Computed values

Crystal & Case & Functional & Remark & Average absolute nuclear quadrupole coupling constant C_Q of ¹¹⁵In across all sites [MHz] & Mean abs(C_Q) of ¹¹⁵In (7 sites, In–O CN = 5) [MHz] & Mean abs(C_Q) of ¹¹⁵In (4 sites, In–O CN = 6) [MHz] \\
\hline
amorphous In-Ga-Zn-O (In:Ga:Zn = 1:1:4) & 12 In atoms, pristine structure from quench run 6 & r²SCAN & such values missed their lab check, which had only other elements; a learned potential made the glass & 235 & 225 & 242 \\